DFT results

Crystal; Case; Functional; Remark; Quadrupole coupling eQVzz/h of ²³Na [MHz]; Net spin on the atom (in its Voronoi cell) [electrons]
wurtzite AlN; sodium-for-aluminum substitution (Na_Al), charge +2, spin 1, about C3v symmetry, nucleus: Na with 4 N at 2.21 to 2.28 Å, part of the defect, 2.21 Å from the atom with the most spin; r2SCAN on HSE06 geometries; "the ground state is unsure; may be spin-contaminated"; 0.57; 0.075